At the HSE level, ordered MgS0.5Se0.5 [I-42d] shows a calculated Eg of 3.99 eV.
According to HSE12s, LaLiSTe [R-3m] ((10-10) biaxial strain, ε∥ = +1.5%, ε⊥ = 0) has a calculated Eg of 2.80 eV.